Calculated properties

- Cu3Se2 (Cmcm): PET-OMat-S (machine-learned potential) E_f -0.04 eV per atom; vs experiment: Cu3Se2 (P-421m): formation enthalpy -96.8 kJ/mol (298.15 K, mean of direct synthesis calorimetry and electrochemical cell results)